Computed values

bare tungsten(110), reaction SiMe3Cl → SiMe3* + Cl* (SiMe3Cl = chlorotrimethylsilane), 1.13 nm² surface unit cell, gas-phase pressure of 10 Pa
functional: transition-state theory on rev-vdW-DF2//r2SCAN+rVV10
remark: this method missed its lab check on sticking probabilities
base-10 logarithm of the per-site net rate in s⁻¹ at 150 °C, assuming no competing reactions: 1.6
base-10 logarithm of the per-site net rate in s⁻¹ at 250 °C, assuming no competing reactions: 1.3
base-10 logarithm of the per-site net rate in s⁻¹ at 350 °C, assuming no competing reactions: 1.1
base-10 logarithm of the per-site net rate in s⁻¹ at 450 °C, assuming no competing reactions: 0.5

gas-phase reaction Ru(EtCp)(dmpd) + HF → Ru(EtCp)F + Hdmpd, dmpd: 2,4-dimethylpentadienyl
functional: PBE0-D3(BJ)
remark: not checked against measurements
ΔH_rxn at 298 K: 170.3 kJ/mol
reaction entropy ΔSr (298 K, 1 bar): 93 J/(mol K)